DFT results

Within r2SCAN, tetragonal Mn₂V₂Ti (110) [No. 139] is found to have a work function of 4.44 eV. Within r2SCAN+rVV10, orthorhombic Ir₂CaB₂ (111) [No. 70] is found to have a work function of 3.55 eV. hexagonal Nb₅Ge₃B (10-10) [No. 193] was studied in r2SCAN, where its work function equals 4.59 eV. Within r2SCAN, the (201) surface of CoPt [C2/m] is found to have a work function of 5.02 eV.